Calculated properties

HF₂⁻-induced Ge–Ge cleavage of Ge(OH)F₂-GeH₃ in water (cluster model for Ge), 3 additional explicit H₂O, etchant at 1 mol L⁻¹, associative reaction path by B3LYP-D4/C-PCM (remark: this method missed its lab check; B3LYP-D4 and ωB97M-V disagree, so the saddle may be misplaced; ωB97M-V's barriers for Ge and SiGe are far above those from measured etch rates) => Gibbs energy change at 25 °C on going from the structure at the foot of the ωB97M-V barrier to the one at its top 172.1 kJ/mol
breaking of the Ge-Si bond in a cluster model of SiGe, GeH₂(SiH₃)-SiH₃, on reaction with OH⁻ in the aqueous phase, without additional explicit water molecules, etchant 1 mol L⁻¹, direct path (no adduct) by B3LYP-D4/C-PCM (remark: this method missed its lab check; with so few waters the barrier may be far off; ωB97M-V's barriers for Ge and SiGe are far above those from measured etch rates) => Gibbs energy change at 25 °C on going from the structure at the foot of the ωB97M-V barrier to the one at its top 77.5 kJ/mol
nucleophilic cleavage of the Si–Cl bond in Si(SiH₃)₃–Cl (a cluster model for Si following a halogen etch) by the F⁻ anion in aqueous media, 4 additional explicit H₂O, etchant at 1 mol L⁻¹, associative reaction path by B3LYP-D4/C-PCM (remark: this method missed its lab check; rough, as its top isn't a saddle) => Gibbs energy change at 25 °C on going from the structure at the foot of the ωB97M-V barrier to the one at its top 38.5 kJ/mol
OH⁻ + N(CH₃)₄⁺ cleavage of the Si-O bond, borosilicate glass cluster model Si(OH)₃-OB(OH)₂, in water, reactants plus 3 explicit H2O, preformed etchant complex conc. 1 M, associative mechanism by B3LYP-D4/C-PCM (remark: this method missed its lab check) => Gibbs energy change at 25 °C on going from the structure at the foot of the ωB97M-V barrier to the one at its top 70.4 kJ/mol
the aqueous cleavage of the In-O bond of InCl2(H2O)-OIn(OH)2(H2O) (a cluster model of In2O3) by HF with H3O⁺, 3 further explicit waters, etchant at 1 mol/L, its parts already together, a path on which the metal first binds the new group by B3LYP-D4/C-PCM (remark: this method missed its lab check; the metal has fewer neighbors than in many solids, so may react far more easily than its film; the metal may hold too few waters; ωB97M-V's barriers on metals are below measured ones; forms with a further bridge, which can be much lower, were left out) => Gibbs energy change at 25 °C on going from the structure at the foot of the ωB97M-V barrier to the one at its top 39.0 kJ/mol
the aqueous cleavage of the Ge-O bond of Ge(GeH3)3-OGeH3 (a cluster model of germanium's native oxide) by acid hydrolysis with H3O⁺, 3 further explicit waters, etchant at 1 mol/L, associative path by B3LYP-D4/C-PCM (remark: this method missed its lab check; rough, as its top isn't a saddle) => Gibbs energy change at 25 °C on going from the structure at the foot of the ωB97M-V barrier to the one at its top 31.0 kJ/mol
wet-chemical oxidation by aqueous H₂SO₅ of the Si-Si bond of Si(OH)₂-Si on a Si(100)-like edge of a 10-atom Si cage cluster passivated with H, 3 more explicit waters, c(etchant) = 1 mol/L, etchant preassembled, oxidation in multiple steps by B3LYP-D4/C-PCM (remark: this method missed its lab check) => Gibbs energy change at 25 °C on going from the structure at the foot of the ωB97M-V barrier to the one at its top 65.2 kJ/mol
the aqueous cleavage of the Si-C bond of Si(OSiH3)(OH)2-CH3 (a cluster model of a low-k organosilicate) by HF with H3O⁺, 3 further explicit waters, etchant at 1 mol/L, its parts already together, associative path by B3LYP-D4/C-PCM (remark: this method missed its lab check) => Gibbs energy change at 25 °C on going from the structure at the foot of the ωB97M-V barrier to the one at its top 175.3 kJ/mol
aqueous cleavage of the Hf-N bond of Hf(NH2)3-NHHf(NH2)3 (a cluster model of a nitrogen-rich nitride of Hf) by HF2⁻, 3 additional explicit H₂O, etchant at 1 mol L⁻¹, path starting with binding of the new group at the metal center by B3LYP-D4/C-PCM (remark: this method missed its lab check; the metal has fewer neighbors than in many solids, so may react far more easily than its film; the metal may hold too few waters; ωB97M-V's barriers on metals are below measured ones; forms with a further bridge, which can be much lower, were left out) => Gibbs energy change at 25 °C on going from the structure at the foot of the ωB97M-V barrier to the one at its top 41.5 kJ/mol
aqueous cleavage of the In-O bond of In(OH)2(H2O)-OGa(OH)2(H2O) (a cluster model of an oxide of In, Ga, Zn or Sn, such as IGZO or ITO) by HF with H3O⁺, via initial addition of the incoming ligand to the metal, 1 M etchant as a preformed complex, 3 added explicit waters by B3LYP-D4/C-PCM (remark: this method missed its lab check; the metal has fewer neighbors than in many solids, so may react far more easily than its film; the metal may hold too few waters; ωB97M-V's barriers on metals are below measured ones; forms with a further bridge, which can be much lower, were left out) => Gibbs energy change at 25 °C on going from the structure at the foot of the ωB97M-V barrier to the one at its top 50.6 kJ/mol
aqueous cleavage of the Sn-O bond of Sn(OH)3-OIn(OH)2(H2O) (a cluster model of an oxide of In, Ga, Zn or Sn, such as IGZO or ITO) by acid hydrolysis with H3O⁺, 3 extra explicit H2O, [etchant] = 1 M, hydrolysis pathway by B3LYP-D4/C-PCM (remark: this method missed its lab check; the metal has fewer neighbors than in many solids, so may react far more easily than its film; the metal may hold too few waters; ωB97M-V's barriers on metals are below measured ones; forms with a further bridge, which can be much lower, were left out) => Gibbs energy change at 25 °C on going from the structure at the foot of the ωB97M-V barrier to the one at its top 51.2 kJ/mol
aqueous cleavage of the Ti-N bond of Ti(OH)3-NHTi(OH)3 (a cluster model of the oxidised surface of a nitride of Ti) by acetic acid, 3 additional explicit H₂O, etchant at 1 mol L⁻¹, path starting with binding of the new group at the metal center by B3LYP-D4/C-PCM (remark: this method missed its lab check; the metal has fewer neighbors than in many solids, so may react far more easily than its film; the metal may hold too few waters; ωB97M-V's barriers on metals are below measured ones; forms with a further bridge, which can be much lower, were left out) => Gibbs energy change at 25 °C on going from the structure at the foot of the ωB97M-V barrier to the one at its top 6.6 kJ/mol
the aqueous oxidation of the Si-Sn bond of SiH2(OH)-SnH3 (a cluster model of SiGeSn) by HO2⁻, 3 further explicit waters, etchant at 1 mol/L, multistep oxidation by B3LYP-D4/C-PCM (remark: this method missed its lab check) => Gibbs energy change at 25 °C on going from the structure at the foot of the ωB97M-V barrier to the one at its top 45.3 kJ/mol
the aqueous cleavage of the Si-N bond of Si(OH)3-NHSiH3 (a cluster model of silicon nitride) by H3PO4, 6 further explicit waters, etchant at 1 mol/L, associative path by B3LYP-D4/C-PCM (remark: this method missed its lab check; ωB97M-V's Si-N barriers are far below those from measured etch rates) => Gibbs energy change at 25 °C on going from the structure at the foot of the ωB97M-V barrier to the one at its top 36.4 kJ/mol
the aqueous cleavage of the Sn-O bond of Sn(OH)3-OIn(OH)2(H2O) (a cluster model of an oxide of In, Ga, Zn or Sn, such as IGZO or ITO) by H3PO4, 3 further explicit waters, etchant at 1 mol/L, a path on which the metal first binds the new group by B3LYP-D4/C-PCM (remark: this method missed its lab check; the metal has fewer neighbors than in many solids, so may react far more easily than its film; the metal may hold too few waters; ωB97M-V's barriers on metals are below measured ones; forms with a further bridge, which can be much lower, were left out) => Gibbs energy change at 25 °C on going from the structure at the foot of the ωB97M-V barrier to the one at its top 58.7 kJ/mol
the aqueous cleavage of the Si-O bond of SiF3-OSi(OH)3 (a cluster model of SiO2) by water, 1 further explicit water, in pure water, associative path by B3LYP-D4/C-PCM (remark: this method missed its lab check; the vibrations don't confirm a saddle) => Gibbs energy change at 25 °C on going from the structure at the foot of the ωB97M-V barrier to the one at its top 47.9 kJ/mol
reaction of water with Si(SiH₃)₃-Br (a cluster model for silicon previously etched with a halogen) that breaks the Si-Br bond in aqueous solution, A-type (associative) path, +1 explicit H2O, neat water by B3LYP-D4/C-PCM (remark: this method missed its lab check; rough, as its top isn't a saddle) => Gibbs energy change at 25 °C on going from the structure at the foot of the ωB97M-V barrier to the one at its top 67.9 kJ/mol
aqueous oxidation of the Si-Sb bond of SiH2(OH)-SbH2 (a cluster model of antimony-doped silicon) by H2SO5, +3 explicit H2O, [preassociated etchant] = 1 M, one-step oxidation by B3LYP-D4/C-PCM (remark: this method missed its lab check; a lower path may exist) => Gibbs energy change at 25 °C on going from the structure at the foot of the ωB97M-V barrier to the one at its top 61.8 kJ/mol
splitting of the silicon model compound Si(SiH₃)₂(OH)-SiH₃ at the Si-Si bond by the OH⁻ anion in water, 1 M etchant, no further explicit water, associative path by B3LYP-D4/C-PCM (remark: this method missed its lab check; with so few waters the barrier may be far off) => Gibbs energy change at 25 °C on going from the structure at the foot of the ωB97M-V barrier to the one at its top 70.6 kJ/mol
hydrolytic Ge–O scission in aqueous acid (H₃O⁺) of the Ge(OH)F₂-OSiH₃ cluster representing the oxide of SiGe, 3 additional explicit H₂O, etchant at 1 mol L⁻¹, associative reaction path by B3LYP-D4/C-PCM (remark: this method missed its lab check; probably too high, as the hydronium must stay beside the bond) => Gibbs energy change at 25 °C on going from the structure at the foot of the ωB97M-V barrier to the one at its top 47.0 kJ/mol
OH⁻-induced Ge–Ge cleavage of GeH₂(GeH₃)-GeH₃ in water (cluster model for Ge), 1 M etchant, +2 explicit H2O, direct reaction, no adduct formed by B3LYP-D4/C-PCM (remark: this method missed its lab check; ωB97M-V's barriers for Ge and SiGe are far above those from measured etch rates) => Gibbs energy change at 25 °C on going from the structure at the foot of the ωB97M-V barrier to the one at its top 96.7 kJ/mol
the aqueous cleavage of the Si-O bond of SiF3-OSiH3 (a cluster model of SiO2) by OH⁻, 1 further explicit water, etchant at 1 mol/L, associative path by B3LYP-D4/C-PCM (remark: this method missed its lab check; with so few waters the barrier may be far off) => Gibbs energy change at 25 °C on going from the structure at the foot of the ωB97M-V barrier to the one at its top 85.1 kJ/mol
the aqueous cleavage of the Si-N bond of Si(NH2)3-NH2 (a cluster model of silicon nitride) by F⁻, 1 further explicit water, etchant at 1 mol/L, associative path by B3LYP-D4/C-PCM (remark: this method missed its lab check; with so few waters the barrier may be far off; ωB97M-V's Si-N barriers are far below those from measured etch rates) => Gibbs energy change at 25 °C on going from the structure at the foot of the ωB97M-V barrier to the one at its top 76.6 kJ/mol
the aqueous cleavage of the Si-H bond of SiH2(GeH3)-H (a cluster model of SiGe) by acid hydrolysis with H3O⁺, 3 further explicit waters, etchant at 1 mol/L, direct path with no adduct by B3LYP-D4/C-PCM (remark: this method missed its lab check; probably too high, as the hydronium must stay beside the bond) => Gibbs energy change at 25 °C on going from the structure at the foot of the ωB97M-V barrier to the one at its top 139.9 kJ/mol
Zn-S bond oxidation in an aqueous medium with Br₂ as the oxidizing agent (ZnS represented by a Zn(OH)(H₂O)₂-SH cluster), stepwise oxidation mechanism, 3 additional explicit waters, etchant concentration 1 mol/L by B3LYP-D4/C-PCM (remark: this method missed its lab check; the metal has fewer neighbors than in many solids, so may react far more easily than its film; the metal may hold too few waters; ωB97M-V's barriers on metals are below measured ones) => Gibbs energy change at 25 °C on going from the structure at the foot of the ωB97M-V barrier to the one at its top 51.8 kJ/mol
edge-site Si–H bond scission of Si(OH)–H by NH₂O⁻ in aqueous solution, modelled with a ten-atom silicon cage capped by H as on a (100) face, 3 additional explicit H₂O, etchant at 1 mol L⁻¹, associative reaction path by B3LYP-D4/C-PCM (remark: this method missed its lab check) => Gibbs energy change at 25 °C on going from the structure at the foot of the ωB97M-V barrier to the one at its top 70.8 kJ/mol
aqueous cleavage of the Si-O bond of Si((CH2)3NH2)(OH)2-OSiH3 (a cluster model of a low-k film or a silane's monolayer) by water (helped by H3PO4), 3 additional explicit H₂O, etchant at 1 mol L⁻¹, associative reaction path by B3LYP-D4/C-PCM (remark: this method missed its lab check) => Gibbs energy change at 25 °C on going from the structure at the foot of the ωB97M-V barrier to the one at its top 83.5 kJ/mol
hydrolytic cleavage of the Si–O bond in aqueous Si(OH)₃-OH, extra explicit H2O: 2, medium: pure water, mechanism: associative by B3LYP-D4/C-PCM (remark: this method missed its lab check) => Gibbs energy change at 25 °C on going from the structure at the foot of the ωB97M-V barrier to the one at its top 99.7 kJ/mol
Si-N bond scission by aqueous HF in SiF₃-N(SiH₃)₂ (a model cluster for Si3N4), 6 additional explicit H₂O, etchant at 1 mol L⁻¹, associative reaction path by B3LYP-D4/C-PCM (remark: this method missed its lab check; ωB97M-V's Si-N barriers are far below those from measured etch rates) => Gibbs energy change at 25 °C on going from the structure at the foot of the ωB97M-V barrier to the one at its top 36.6 kJ/mol
Si(OH)₃-NHSiH₃ + H₃O⁺ acid hydrolysis reaction in water (Si–N cleavage, silicon nitride cluster model), 1 further explicit water, etchant at 1 mol/L, associative path by B3LYP-D4/C-PCM (remark: this method missed its lab check; with so few waters the barrier may be far off; ωB97M-V's Si-N barriers are far below those from measured etch rates) => Gibbs energy change at 25 °C on going from the structure at the foot of the ωB97M-V barrier to the one at its top 33.2 kJ/mol
the aqueous cleavage of the Y-O bond of YCl2(H2O)-OY(OH)2(H2O) (a cluster model of Y2O3) by HF with H3O⁺, 3 further explicit waters, etchant at 1 mol/L, its parts already together, a path on which the metal first binds the new group by B3LYP-D4/C-PCM (remark: this method missed its lab check; the metal has fewer neighbors than in many solids, so may react far more easily than its film; the metal may hold too few waters; ωB97M-V's barriers on metals are below measured ones; forms with a further bridge, which can be much lower, were left out) => Gibbs energy change at 25 °C on going from the structure at the foot of the ωB97M-V barrier to the one at its top 37.8 kJ/mol
the aqueous oxidation of the Si-H bond of SiH(SiH3)F-H (a cluster model of silicon) by peracetic acid, 3 further explicit waters, etchant at 1 mol/L, multistep oxidation by B3LYP-D4/C-PCM (remark: this method missed its lab check) => Gibbs energy change at 25 °C on going from the structure at the foot of the ωB97M-V barrier to the one at its top 71.1 kJ/mol